We ran rev-vdW-DF2//r²SCAN+rVV10 on the reaction C4H7O* + H2O → butanal + OH* at a full inhibitor layer of butanal (bound by butanal → C4H7O* + ½ H2; 5.6 per nm²) on clean TiN(100) surface (1.78 nm² cell) (remark: r2SCAN+rVV10 missed its lab check on layers' densities and losses; other bonds change too) and found that its reaction energy before product desorption, relative to the separated reactants is -1.19 eV, its E(separated products) − E(separated reactants) is -0.07 eV and its by-product desorption energy is 1.12 eV. When the reaction HfCp(NMe2)3 → Hf(C5H5)(NMe2)2* + NMe2* (HfCp(NMe2)3 = (cyclopentadienyl)tris(dimethylamido)hafnium) at a full inhibitor layer of isopropanol (bound by iPrOH → C3H7O* + ½ H2; 3.4 per nm²) on clean (111) facet of Cu (1.48 nm² cell) is calculated with r²SCAN+rVV10 (remark: the inhibitors move aside, over an unknown barrier), the reacting Hf···N separation at the transition state is 3.45 Å and the reacting N···Cu separation at the transition state is 2.87 Å. When MoO2Cl2 adsorbed on a full inhibitor layer of acetylacetone (enol) (bound by Hacac + OH* → C5H7O2* + H2O; 2.8 per nm²) on wurtzite CoO(0001) with 5.7 bridging OH per nm² (a model of cobalt's native oxide) (1.40 nm² cell, gas at 10 Pa) is calculated with transition-state theory on HSE06-D3(BJ)//r²SCAN+rVV10 (remark: not checked against measurements; with estimated vibrations), the log10 of the fractional coverage of physisorbed or chemisorbed intact molecules in equilibrium with the gas at 400 °C, not counting reactions is 0.0. When Si(NCO)4 adsorbed on a full inhibitor layer of (dimethylamino)trimethylsilane (bound by SiMe3(NMe2) → SiC5H14N* + ½ H2; 1.9 per nm²), less one molecule per cell, on clean (0001) facet of Ru (1.57 nm² cell, gas at 10 Pa) is calculated with transition-state theory on r²SCAN+rVV10 (remark: not checked against measurements; with estimated vibrations), the log10 of the fractional coverage of physisorbed or chemisorbed intact molecules in equilibrium with the gas at 250 °C, not counting reactions is 0.0. When the reaction C8H11O3Si* + H2O → C8H12O3Si + OH* at a full inhibitor layer of trimethoxy(phenyl)silane (bound by SiPh(OMe)3 + H* → SiC8H11O2* + CH4O; 2.5 per nm²) on a-HfO₂ slab with 6.7 surface OH per nm² (1.19 nm² cell) is calculated with rev-vdW-DF2//r²SCAN+rVV10 (remark: r2SCAN+rVV10 missed its lab check on layers' densities and losses; a higher saddle may lie on the way; an unconfirmed saddle; one patch of a glass that a learned potential made), the activation barrier from the adsorbed state is 1.03 eV and the apparent barrier (transition state vs. separated reactants) is 0.44 eV. We ran transition-state theory on rev-vdW-DF2//r²SCAN+rVV10 on the reaction [C6H6N]* + HfCl4 → Cl* + [C6H6N]HfCl3 at a full inhibitor layer of aniline (bound by aniline → C6H6N* + ½ H2; 4.3 per nm²), less one molecule per cell, on clean NiAl(110) surface (0.92 nm² cell, gas at 10 Pa) (remark: not checked against measurements; from a constrained structure, not a true saddle; with estimated vibrations) and found that its common logarithm of the net per-site reaction rate in s⁻¹ at 150 °C, competition from other reactions ignored is -0.3, its common logarithm of the net per-site reaction rate in s⁻¹ at 250 °C, competition from other reactions ignored is -0.3 and its common logarithm of the net per-site reaction rate in s⁻¹ at 350 °C, competition from other reactions ignored is -0.2. We ran transition-state theory on HSE06-D3(BJ)//r²SCAN+rVV10 on the reaction O-H* + Hf(NEtMe)4 → O-Hf(NEtMe)3* + HNEtMe (Hf(NEtMe)4 = tetrakis(ethylmethylamido)hafnium) on wurtzite ZnO(0001) surface hydroxylated with 5.6 OH/nm² at bridging sites (1.08 nm² cell, gas at 10 Pa) (remark: r2SCAN+rVV10 missed its lab check on sticking probabilities; crowded by its periodic images; includes a rearrangement of the surface; other bonds change too; the polar slab has an unscreened field; with estimated vibrations) and found that its Arrhenius E_a of the reaction from the adsorbed state at 250 °C is 0.50 eV and its log10 of the surface reaction rate constant relative to the adsorbed state, k in s⁻¹, T = 250 °C is 9.5. When the reaction Ru(PhEt)(Et-chd) → Ru(PhEt)* + Et-chd (Ru(PhEt)(Et-chd) = (1-ethyl-1,4-cyclohexadiene)(ethylbenzene)ruthenium) at a full inhibitor layer of (dimethylamino)trimethylsilane (bound by SiMe3(NMe2) + H* → SiC3H9* + C2H7N; 2.8 per nm²) on a-SiO₂ slab with 4.1 surface OH per nm² (1.45 nm² cell, gas at 10 Pa) is calculated with transition-state theory on r²SCAN+rVV10 (remark: not checked against measurements; a higher saddle may lie on the way; from a constrained structure, not a true saddle; one patch of a glass that a learned potential made; the constraint may raise the top; the slab has a lower form; the true top may be higher; with estimated vibrations), the log10 of the fraction of impinging molecules that react at 250 °C is -38.3. We ran r²SCAN+rVV10 on the reaction [C2H5S]* + Hf(NMe2)4 → NMe2* + [C2H5S]Hf(NMe2)3 (Hf(NMe2)4 = tetrakis(dimethylamido)hafnium) at a full inhibitor layer of diethyl disulfide (bound by Et2S2 → 2 C2H5S*; 2.7 per nm²), less one molecule per cell, on clean (110) facet of W (1.48 nm² cell) (remark: not checked against measurements) and found that its reaction energy before product desorption, relative to the separated reactants is -0.48 eV and its E(separated products) − E(separated reactants) is 1.09 eV. We ran r²SCAN+rVV10 on H2 adsorbed on Cu2O(100) with 5.6 bridging OH per nm² (a model of copper's native oxide), carrying the product of Ru(chd)(CO)3 → Ru(chd)(CO)2* + CO (1.43 nm² cell) and found that its shortest distance from the molecule's H to the surface's Cu is 3.01 Å and its Q_Bader(adsorbate) is -0.01 e. When the reaction Hf(NMe2)4 → Hf(NMe2)3* + NMe2* (Hf(NMe2)4 = tetrakis(dimethylamido)hafnium) at a full inhibitor layer of aniline (bound by aniline → C6H6N* + H*; 2.7 per nm²), less one molecule per cell, on bare Pnma-NiSi(010) (b < a, c) (1.13 nm² cell, gas at 10 Pa) is calculated with transition-state theory on optB88-vdW//r²SCAN+rVV10 (remark: not checked against measurements; an unconfirmed saddle; the product can fall back, so it assumes a further step that takes 1 s; the slab has a lower form; with estimated vibrations), the common logarithm of the net per-site reaction rate in s⁻¹ at 150 °C, competition from other reactions ignored is -7.2, the common logarithm of the net per-site reaction rate in s⁻¹ at 250 °C, competition from other reactions ignored is -9.6 and the common logarithm of the net per-site reaction rate in s⁻¹ at 350 °C, competition from other reactions ignored is -11.4. We ran HSE06-D3(BJ)//r²SCAN+rVV10 on the reaction [C8H17O3P]H* + HfCl4 → [C8H17O3P]HfCl3* + HCl at a full inhibitor layer of octylphosphonic acid (bound by OctPO3H2 + NH2* → PC8H18O3* + NH3; 4.3 per nm²) on amorphous Si3N4 with 4.3 NH2 and 4.3 NH per nm² (1.16 nm² cell) (remark: not checked against measurements; from a constrained structure, not a true saddle; its edge-sharing tetrahedra may be unusually reactive; one patch of a glass that a learned potential made; the slab has a lower form; the top may be a constrained point on the way into the layer) and found that its apparent barrier (transition state vs. separated reactants) is 1.06 eV. We ran transition-state theory on HSE06-D3(BJ)//r²SCAN+rVV10 on the reaction O-[C3H9Si]* + MoCl5 → O-MoCl4* + [C3H9Si]Cl at a full inhibitor layer of (dimethylamino)trimethylsilane (bound by SiMe3(NMe2) + H* → SiC3H9* + C2H7N; 3.4 per nm²) on Si(100)-(2×1) with one Si–OH and one Si–H per dimer and all Si–OH sites along the same edge of the row (1.18 nm² cell, gas at 10 Pa) (remark: not checked against measurements; an electron may have moved between the precursor and the surface; from a constrained structure, not a true saddle; its electronic state is in doubt; the final products' energy is unknown; with estimated vibrations) and found that its common logarithm of the net per-site reaction rate in s⁻¹ at 250 °C, competition from other reactions ignored is -38.6, its common logarithm of the net per-site reaction rate in s⁻¹ at 400 °C, competition from other reactions ignored is -30.1 and its common logarithm of the net per-site reaction rate in s⁻¹ at 550 °C, competition from other reactions ignored is -24.6. When the reaction C2H3O2* + H2O → AcOH + OH* at a full inhibitor layer of acetic acid (bound by AcOH + OH* → C2H3O2* + H2O; 4.1 per nm²) on OH-terminated a-MoO₃ (4.1 OH/nm²) as a model for molybdenum native oxide (1.46 nm² cell) is calculated with HSE06-D3(BJ)//r²SCAN+rVV10 (remark: r2SCAN+rVV10 missed its lab check on layers' densities and losses; from a constrained structure, not a true saddle; one patch of a glass that a learned potential made), the activation barrier from the adsorbed state is 0.52 eV and the apparent barrier (transition state vs. separated reactants) is 0.13 eV. When MoCl5 adsorbed on a full inhibitor layer of FC6H4NH2 (bound by FC6H4NH2 + OH* → C6H5NF* + H2O; 3.6 per nm²), less one molecule per cell, on a-Al₂O₃ slab with 7.2 surface OH per nm² (1.11 nm² cell) is calculated with transition-state theory on rev-vdW-DF2//r²SCAN+rVV10 (remark: not checked against measurements; one patch of a glass that a learned potential made; the slab has a lower form; with estimated vibrations), the log10[k_des,mol (s⁻¹)] at 250 °C is 11.7. When the reaction [C4H9O3P]H* + HfCl4 → [C4H9O3P]HfCl3* + HCl at a full inhibitor layer of butylphosphonic acid (bound by BuPO3H2 + OH* → PC4H10O3* + H2O; 1.4 per nm²), less one molecule per cell, on native oxide of tungsten, modeled as amorphous WO₃ with 4.1 OH per nm² (1.46 nm² cell, gas at 10 Pa) is calculated with transition-state theory on r²SCAN+rVV10 (remark: not checked against measurements; one patch of a glass that a learned potential made; with estimated vibrations), the Arrhenius E_a of the reaction from the adsorbed state at 250 °C is 0.31 eV, the log10 of the prefactor of the reaction from the adsorbed state in s⁻¹ at 250 °C is 13.1, the log10 of the surface reaction rate constant relative to the adsorbed state, k in s⁻¹, T = 250 °C is 10.2, the decadic logarithm of the reverse reaction rate constant, k in s⁻¹, at 250 °C is 12.0, the E_a for desorption of the gaseous product (Arrhenius, 250 °C) is 0.32 eV and the log10(A_des / s⁻¹) for the gaseous product at 250 °C is 15.9. When the reaction O-H* + Ru(PhEt)(Et-chd) → O-Ru(Et-chd)(PhEt·H)* (Ru(PhEt)(Et-chd) = (1-ethyl-1,4-cyclohexadiene)(ethylbenzene)ruthenium) on amorphous Si2N2O with 1.7 NH2, 3.4 OH and 3.4 NH per nm² (1.18 nm² cell) is calculated with HSE06-D3(BJ)//r²SCAN+rVV10 (remark: not checked against measurements; its edge-sharing tetrahedra may be unusually reactive; one patch of a glass that a learned potential made; the slab has a lower form), the energy change from isolated reactants to adsorbed products, surface annealed is 0.12 eV. We ran rev-vdW-DF2//r²SCAN+rVV10 on the reaction CHO2* + H2 → HCOOH + H* at a full inhibitor layer of HCOOH (bound by HCOOH → CHO2* + ½ H2; 7.2 per nm²) on clean (110) facet of Mo (1.54 nm² cell) (remark: r2SCAN+rVV10 missed its lab check on layers' densities and losses; a lower path may exist; the saddle may be that of another motion) and found that its activation barrier from the adsorbed state is 1.54 eV and its apparent barrier (transition state vs. separated reactants) is 1.44 eV. When the reaction [C4H7O]* + Hf(NMe2)4 → NMe2* + [C4H7O]Hf(NMe2)3* (Hf(NMe2)4 = tetrakis(dimethylamido)hafnium) at a full inhibitor layer of butanal (bound by butanal → C4H7O* + ½ H2; 5.4 per nm²), less one molecule per cell, on bare Pt(111) (1.67 nm² cell, gas at 10 Pa) is calculated with transition-state theory on optB88-vdW//r²SCAN+rVV10 (remark: not checked against measurements; from a constrained structure, not a true saddle; the reference layer relaxed to a lower form; with estimated vibrations), the log10 of the surface reaction rate constant relative to the adsorbed state, k in s⁻¹, T = 250 °C is -6.3. When H2 adsorbed on hydroxylated monoclinic ZrO2(-111), with 4.5 bridging OH per nm², carrying the product of O-H* + Mo(MeCp)(CO)2(NO) → O-Mo(CO)2(NO)* + MeCpH (1.33 nm² cell) is calculated with rev-vdW-DF2//r²SCAN+rVV10 (remark: not checked against measurements; the reference surface relaxed to a lower form), the molecular adsorption energy (negative if bound) is -0.06 eV. When MoO2Cl2 adsorbed on θ-TaN(0001), with a full layer of NH in the places of the next N (0.89 nm² cell) is calculated with optB88-vdW//r²SCAN+rVV10 (remark: not checked against measurements; crowded by its periodic images; its electronic state is in doubt; the adsorbed molecule is an ion), the molecular adsorption energy (negative if bound) is -0.82 eV. We ran optB88-vdW//r²SCAN+rVV10 on the reaction Ru(acac)2(CO)2 → Ru(acac)(CO)2* + acac* (Ru(acac)2(CO)2 = bis(acetylacetonato)dicarbonylruthenium) on clean (0001) facet of Co (1.47 nm² cell) (remark: not checked against measurements) and found that its energy change from isolated reactants to adsorbed products, surface annealed is -2.51 eV.